Simulation summary

tetragonal (P42/nmc) Hf0.5Zr0.5O2 with Y on 6.25% of the cation sites and compensating vacancies on 1.56% of the O sites, clamped to the polar phase's (001) plane at +1% biaxial strain, in its own lowest orientation, one quasi-random Hf15Zr15Y2O63 cell | r2SCAN+rVV10 (remark: this method missed its lab check; the tetragonal cell is distorted, and is tetragonal only on average) | ⟨ε^S⟩, static relative permittivity: 41.9 | static ε^S33 in the film frame, with the fourfold axis in the film plane: 50.6 | minimum principal value of the static relative permittivity tensor at fixed strain: 20.8 | middle principal static relative permittivity at fixed strain: 34.0 | highest principal component of the static clamped-strain permittivity: 70.8
Pca2₁ HfO2 with Ga on 12.5% and Ta on 12.5% of the cation sites, unstressed, disorder represented by a single Hf24Ga4Ta4O64 quasirandom cell | r2SCAN+rVV10 | ⟨ε^S⟩, static relative permittivity: 23.6 | long-axis (a) static dielectric constant, strain-clamped: 19.2 | constant-strain static dielectric constant, b-axis component: 26.2 | static relative permittivity εr along the polar c-axis at constant strain: 25.5
tetragonal (P42/nmc) ZrO2 doped with Ca on 3.12% of the cation sites, with compensating vacancies on 1.56% and uncompensated vacancies on 3.12% of the O sites, unstressed, disorder represented by a single Zr31CaO61 quasirandom cell | r2SCAN (remark: the same calculation in r2SCAN+rVV10 missed its lab check) | ⟨ε^S⟩, static relative permittivity: 53.3 | minimum principal value of the static relative permittivity tensor at fixed strain: 20.1 | middle principal static relative permittivity at fixed strain: 62.0 | highest principal component of the static clamped-strain permittivity: 78.0
perovskite SrTiO3:Hf (1 Hf_Ti per 4 f.u.), (110) epilayer with +2% strain along both in-plane directions, space group P1, referred to pseudocubic axes a ≤ b, monodomain, constant strain, 0 K | LDA (remark: the same calculation in r2SCAN+rVV10 missed its lab check; for one orientation of the dopants; the cell is polar, so this may be a frozen ferroelectric's response; omits the quantum motion that keeps real SrTiO3 non-polar) | mean zero-frequency dielectric permittivity ε(0): 95.8 | static dielectric constant perpendicular to the film: 116 | static dielectric tensor component εaa: 142 | static εr along b: 94.0 | εc(0): 51.2
HfO2:Y (6.25 cat%) in the monoclinic P21/c phase with compensating V_O on 1.56% of sites, on a (111) polar-phase template at +2% epitaxial strain, in its own energetically favored orientation, one Hf30Y2O63 quasirandom configuration | r2SCAN (remark: not checked against measurements) | ⟨ε^S⟩, static relative permittivity: 18.5 | strain-clamped static relative permittivity normal to the film, long axis at about 55° and twofold axis at about 55° to the normal, which lies in the obtuse angle: 19.1 | average high-frequency dielectric constant ε∞: 4.62 | minimum principal value of the static relative permittivity tensor at fixed strain: 15.6 | middle principal static relative permittivity at fixed strain: 19.4 | highest principal component of the static clamped-strain permittivity: 20.6
polar Pca2₁ phase of Hf0.5Zr0.5O2 with 3.12 cat.% Sr and compensating vacancies on 1.56% of O sites, unstressed, disorder represented by a single Zr16Hf15SrO63 quasirandom cell | LDA | ⟨ε^S⟩, static relative permittivity: 23.0 | long-axis (a) static dielectric constant, strain-clamped: 20.3 | constant-strain static dielectric constant, b-axis component: 24.6 | static relative permittivity εr along the polar c-axis at constant strain: 24.2
polar Pca2₁ phase of HfO2 with 9.38 cat.% Cd and compensating vacancies on 4.69% of O sites, unstressed, disorder represented by a single Hf29Cd3O61 quasirandom cell | r2SCAN | ⟨ε^S⟩, static relative permittivity: 24.5 | long-axis (a) static dielectric constant, strain-clamped: 21.3 | constant-strain static dielectric constant, b-axis component: 23.6 | static relative permittivity εr along the polar c-axis at constant strain: 28.6
polar Pca2₁ phase of Hf0.5Zr0.5O2 with 6.25 cat.% La and compensating vacancies on 1.56% of O sites, (001) film, εxx = εyy = +1%, single SQS cell (Hf15Zr15La2O63) | r2SCAN (remark: not checked against measurements) | ⟨ε^S⟩, static relative permittivity: 25.9 | εzz^S (static, z along the film normal): 27.4 | average high-frequency dielectric constant ε∞: 4.82 | long-axis (a) static dielectric constant, strain-clamped: 22.5 | constant-strain static dielectric constant, b-axis component: 28.0 | static relative permittivity εr along the polar c-axis at constant strain: 27.4
TiO2 (anatase), (001) film clamped to the lattice of CaRuO3, space group I41/amd, the ideal anatase cell's axes a ≤ b, single domain at 0 K and fixed strain | r2SCAN+rVV10 with PBEsol's Born charges and ε∞ (remark: this method missed its lab check) | mean zero-frequency dielectric permittivity ε(0): 60.8 | static dielectric constant perpendicular to the film: 27.3 | static dielectric tensor component εaa: 77.6 | static εr along b: 77.6 | εc(0): 27.3
Gd,Ge-codoped polar orthorhombic (Pca2_1) ZrO2 with Gd on 12.5% and Ge on 6.25% of the cation sites and compensating vacancies on 3.12% of the O sites, unstressed, disorder represented by a single Zr26Gd4Ge2O62 quasirandom cell | r2SCAN (remark: the polar phase is strongly distorted) | ⟨ε^S⟩, static relative permittivity: 33.1 | long-axis (a) static dielectric constant, strain-clamped: 22.3 | constant-strain static dielectric constant, b-axis component: 29.4 | static relative permittivity εr along the polar c-axis at constant strain: 47.4
polar orthorhombic (Pca21) ZrO2 with Ce on 12.5% of the cation sites, (001) film, εxx = εyy = -2%, single SQS cell (Zr28Ce4O64) | r2SCAN+rVV10 (remark: not checked against measurements) | ⟨ε^S⟩, static relative permittivity: 26.4 | εzz^S (static, z along the film normal): 30.9 | average high-frequency dielectric constant ε∞: 5.31 | long-axis (a) static dielectric constant, strain-clamped: 22.0 | constant-strain static dielectric constant, b-axis component: 26.3 | static relative permittivity εr along the polar c-axis at constant strain: 30.9
t-Hf0.5Zr0.5O2 (space group P42/nmc) with 6.25% W on the cation sublattice and 3.12% compensating cation vacancies per cation site, unstressed, disorder represented by a single Zr15Hf14W2O64 quasirandom cell | r2SCAN+rVV10 (remark: this method missed its lab check; the tetragonal cell is distorted, and is tetragonal only on average) | ⟨ε^S⟩, static relative permittivity: 37.7 | minimum principal value of the static relative permittivity tensor at fixed strain: 23.0 | middle principal static relative permittivity at fixed strain: 36.9 | highest principal component of the static clamped-strain permittivity: 53.3
perovskite polymorph of BaSnO3, (001)-oriented film under -2% biaxial strain, space group I4/mcm, pseudocubic axes with a ≤ b, single domain, 0 K, constant strain | LDA (remark: not checked against measurements) | mean zero-frequency dielectric permittivity ε(0): 17.7 | static dielectric constant perpendicular to the film: 20.8 | static dielectric tensor component εaa: 16.2 | static εr along b: 16.2 | εc(0): 20.8
rock-salt-structured MgO with Mg-site Be substitution (2 in 16 f.u.), one quasi-random cell, (111) film at +2% biaxial strain, space group P1, pseudocubic axes a ≤ b ≤ c, single domain at 0 K and fixed strain | PBEsol (remark: the same calculation in r2SCAN+rVV10 missed its lab check; r2SCAN+rVV10 misses the rise in permittivity seen in real (Be,Mg)O films) | mean zero-frequency dielectric permittivity ε(0): 11.0 | static dielectric constant perpendicular to the film: 10.8 | static dielectric tensor component εaa: 10.6 | static εr along b: 10.7 | εc(0): 11.7
monoclinic (P21/c) Hf0.5Zr0.5O2 with Ca on 3.12% of the cation sites and compensating vacancies on 1.56% of the O sites, clamped to the polar phase's (001) plane at 0% biaxial strain, in its own lowest orientation, one quasi-random Zr16Hf15CaO63 cell | r2SCAN+rVV10 (remark: not checked against measurements) | ⟨ε^S⟩, static relative permittivity: 18.3 | out-of-plane static permittivity at fixed strain, long axis along the film normal and twofold axis in plane: 15.5 | average high-frequency dielectric constant ε∞: 4.70 | minimum principal value of the static relative permittivity tensor at fixed strain: 15.1 | middle principal static relative permittivity at fixed strain: 19.7 | highest principal component of the static clamped-strain permittivity: 20.2
tetragonal (P42/nmc) HfO2 with In on 6.25% of the cation sites and Ta on 6.25% of the cation sites, stress-free, one quasi-random Hf28In2Ta2O64 cell | r2SCAN (remark: the same calculation in r2SCAN+rVV10 missed its lab check; the tetragonal cell is distorted, and is tetragonal only on average) | ⟨ε^S⟩, static relative permittivity: 62.0 | minimum principal value of the static relative permittivity tensor at fixed strain: 18.1 | middle principal static relative permittivity at fixed strain: 64.2 | highest principal component of the static clamped-strain permittivity: 103.7
tetragonal (P42/nmc) Hf0.5Zr0.5O2 with Gd on 6.25% of the cation sites and compensating vacancies on 1.56% of the O sites, clamped to the polar phase's (111) plane at 0% biaxial strain, in its own lowest orientation, one quasi-random Hf15Zr15Gd2O63 cell | PBEsol (remark: the same calculation in r2SCAN+rVV10 missed its lab check; the tetragonal cell is distorted, and is tetragonal only on average) | ⟨ε^S⟩, static relative permittivity: 37.0 | static relative permittivity perpendicular to the film plane, strain held fixed, 4-fold axis inclined about 55° to the normal: 39.3 | minimum principal value of the static relative permittivity tensor at fixed strain: 24.9 | middle principal static relative permittivity at fixed strain: 38.0 | highest principal component of the static clamped-strain permittivity: 48.3
Ge-substituted Hf0.25Zr0.75O2 with the tetragonal P42/nmc structure and an Ge cation fraction of 3.12%, unstressed, disorder represented by a single Zr24Hf7GeO64 quasirandom cell | HSE06 (remark: the same calculation in r2SCAN+rVV10 missed its lab check) | ⟨ε^S⟩, static relative permittivity: 49.3 | minimum principal value of the static relative permittivity tensor at fixed strain: 18.8 | middle principal static relative permittivity at fixed strain: 64.2 | highest principal component of the static clamped-strain permittivity: 64.9
TiO2 (anatase, 8 f.u.) with Ti partially replaced by 2 Ga and 2 Ta, most stable of the configurations tested, unstressed C2/m structure, axes as in ideal anatase with a ≤ b, single-domain constant-strain values at 0 K | r2SCAN+rVV10 with PBEsol's Born charges and ε∞ (remark: this method missed its lab check) | mean zero-frequency dielectric permittivity ε(0): 30.2 | static dielectric tensor component εaa: 36.4 | static εr along b: 35.1 | εc(0): 19.0
polar orthorhombic (Pca21) ZrO2 with Sc on 6.25% of the cation sites and compensating vacancies on 1.56% of the O sites, (111) film at 0% biaxial strain, one quasi-random Zr30Sc2O63 cell | LDA (remark: not checked against measurements) | ⟨ε^S⟩, static relative permittivity: 24.5 | εzz^S (static, z along the film normal): 24.3 | average high-frequency dielectric constant ε∞: 5.44 | long-axis (a) static dielectric constant, strain-clamped: 21.0 | constant-strain static dielectric constant, b-axis component: 26.0 | static relative permittivity εr along the polar c-axis at constant strain: 26.6
TiO2 (anatase), monodomain epitaxial (101) film, misfit strain +3%, C2/m symmetry, ideal anatase cell setting, at 0 K and constant strain | LDA (remark: the same calculation in r2SCAN+rVV10 missed its lab check) | mean zero-frequency dielectric permittivity ε(0): 62.9 | static dielectric constant perpendicular to the film: 39.9 | static dielectric tensor component εaa: 44.1 | static εr along b: 117 | εc(0): 28.1
Sn-doped m-Hf0.5Zr0.5O2 (P21/c), 18.8 cat% Sn, unstressed, disorder represented by a single Hf13Zr13Sn6O64 quasirandom cell | r2SCAN | ⟨ε^S⟩, static relative permittivity: 19.2 | minimum principal value of the static relative permittivity tensor at fixed strain: 15.2 | middle principal static relative permittivity at fixed strain: 19.6 | highest principal component of the static clamped-strain permittivity: 22.9
lanthanum and tantalum co-doped ZrO2, monoclinic P21/c polymorph, 12.5% and 12.5% of cation sites respectively, unstressed, disorder represented by a single Zr24La4Ta4O64 quasirandom cell | LDA | ⟨ε^S⟩, static relative permittivity: 21.8 | minimum principal value of the static relative permittivity tensor at fixed strain: 17.3 | middle principal static relative permittivity at fixed strain: 22.9 | highest principal component of the static clamped-strain permittivity: 25.3
monoclinic (P21/c) ZrO2 with Sc on 12.5% of the cation sites and F on 6.25% of the anion sites, stress-free, one quasi-random Zr28Sc4O60F4 cell | LDA | ⟨ε^S⟩, static relative permittivity: 18.3 | minimum principal value of the static relative permittivity tensor at fixed strain: 15.6 | middle principal static relative permittivity at fixed strain: 19.3 | highest principal component of the static clamped-strain permittivity: 20.1
polar orthorhombic (Pca21) ZrO2 with Sr on 6.25% of the cation sites and compensating vacancies on 3.12% of the O sites, with the dopants filling adjacent cation planes in turn, normal to the polar phase's c axis, stress-free, Zr30Sr2O62 cell | HSE06 | ⟨ε^S⟩, static relative permittivity: 26.9 | long-axis (a) static dielectric constant, strain-clamped: 22.7 | constant-strain static dielectric constant, b-axis component: 27.3 | static relative permittivity εr along the polar c-axis at constant strain: 30.9
perovskite (CaTiO3)_8 containing 1 Ti-site Al and 1 O-site F, lowest-energy configuration found, zero stress, space group P1, pseudocubic axes a ≤ b ≤ c, single-domain response at 0 K and constant strain | PBEsol (remark: the same calculation in r2SCAN+rVV10 missed its lab check; the cell is polar, so this may be a frozen ferroelectric's response; r2SCAN+rVV10 overestimates undoped CaTiO3's permittivity) | mean zero-frequency dielectric permittivity ε(0): 156 | static dielectric tensor component εaa: 120 | static εr along b: 162 | εc(0): 184
Ge-doped m-Hf0.5Zr0.5O2 (P21/c), 6.25 cat% Ge, on a (001) polar-phase template at +1% epitaxial strain, in its own energetically favored orientation, one Hf15Zr15Ge2O64 quasirandom configuration | PBEsol (remark: not checked against measurements) | ⟨ε^S⟩, static relative permittivity: 19.2 | strain-clamped static permittivity along the film normal, with both the long axis and the twofold axis in the plane of the film: 22.3 | average high-frequency dielectric constant ε∞: 5.10 | minimum principal value of the static relative permittivity tensor at fixed strain: 16.2 | middle principal static relative permittivity at fixed strain: 19.1 | highest principal component of the static clamped-strain permittivity: 22.3
Gd,Ga-codoped polar orthorhombic (Pca2_1) ZrO2 with Gd on 6.25% and Ga on 6.25% of the cation sites and compensating vacancies on 3.12% of the O sites, unstressed, disorder represented by a single Zr28Gd2Ga2O62 quasirandom cell | r2SCAN | ⟨ε^S⟩, static relative permittivity: 37.6 | long-axis (a) static dielectric constant, strain-clamped: 21.0 | constant-strain static dielectric constant, b-axis component: 27.5 | static relative permittivity εr along the polar c-axis at constant strain: 64.2
calcium and niobium co-doped HfO2, monoclinic P21/c polymorph, 3.12% and 6.25% of cation sites respectively, unstressed, disorder represented by a single Hf29Nb2CaO64 quasirandom cell | LDA | ⟨ε^S⟩, static relative permittivity: 18.3 | minimum principal value of the static relative permittivity tensor at fixed strain: 14.7 | middle principal static relative permittivity at fixed strain: 19.1 | highest principal component of the static clamped-strain permittivity: 21.1
monoclinic HfO2 (P21/c), coherent with the (011) plane of the polar phase at -2% biaxial strain, in its own most stable orientation | PBEsol (remark: not checked against measurements) | ⟨ε^S⟩, static relative permittivity: 20.4 | static permittivity normal to the film (at fixed strain, with its long axis at about 45° to the film's normal, its twofold axis in the film's plane and the normal within its acute angle): 17.9 | average high-frequency dielectric constant ε∞: 4.94 | minimum principal value of the static relative permittivity tensor at fixed strain: 15.7 | middle principal static relative permittivity at fixed strain: 20.6 | highest principal component of the static clamped-strain permittivity: 24.9
polar orthorhombic (Pca21) Hf0.5Zr0.5O2 with C on 6.25% of the cation sites, unstressed, disorder represented by a single Hf15Zr15C2O64 quasirandom cell | HSE06 | ⟨ε^S⟩, static relative permittivity: 21.5 | long-axis (a) static dielectric constant, strain-clamped: 19.3 | constant-strain static dielectric constant, b-axis component: 21.7 | static relative permittivity εr along the polar c-axis at constant strain: 23.5
tetragonal P42/nmc ZrO2 with La substituting 12.5% of the cation sites and F substituting 6.25% of the anion sites, unstressed, disorder represented by a single Zr28La4O60F4 quasirandom cell | r2SCAN+rVV10 (remark: this method missed its lab check; the tetragonal cell is distorted, and is tetragonal only on average) | ⟨ε^S⟩, static relative permittivity: 35.7 | minimum principal value of the static relative permittivity tensor at fixed strain: 22.5 | middle principal static relative permittivity at fixed strain: 40.2 | highest principal component of the static clamped-strain permittivity: 44.3